{"formula": "interstitial H near the interface of amorphous Al2O3 on SnO(001)", "case": "0.0 Å into the SnO from interface 1, bonded to 1 O at charge +1, bonded to 1 Sn at charge -1", "xc": "r²SCAN+rVV10", "remark": "one site in one model; one charge is only metastable; includes a wider rearrangement of the stack; the H stays a proton, with its electrons on the stack's own atoms; the same calculation in HSE06 missed its lab check", "transition level above valence band of SnO (0/-1) [eV]": 0.00}